DFT results

- SnSi2Ge3 (P3m1): PBEsol bulk modulus 68 GPa
- ordered Sn0.125Si0.875C (#160): SevenNet-0 (machine-learned potential) bulk modulus 192 GPa
- MoSiC2 (#160): PET-OMAD-S (machine-learned potential) bulk modulus 215 GPa
- ordered Al0.25Ga0.75P (#215): PBEsol bulk modulus 85 GPa
- ordered Sr0.5Ca0.5Cd2Sb2 (#164): PET-MAD-S 1.6 (machine-learned potential) bulk modulus 41 GPa
- RhCo (P-6m2): PBEsol bulk modulus 244 GPa
- W3MoSe4Te4 (Cm): PET-OMat-S+D3(BJ) (machine-learned potential) bulk modulus 52 GPa
- ordered ThSe1.5S1.5 (#6): r2SCAN+D3(BJ) bulk modulus 32 GPa
- ordered In0.5Ga0.25Al0.25Sb0.375As0.625 (#38): MACE-MPA-0 (machine-learned potential) bulk modulus 51 GPa
- ordered CsO3Br0.5Cl0.5 (#8): PBEsol bulk modulus 17 GPa
- ordered Al0.25Ga0.75P0.25Sb0.75 (#6): PBEsol bulk modulus 57 GPa
- ordered Na0.5Li0.5Ta0.5Nb0.5O3 (#146): PBE bulk modulus 89 GPa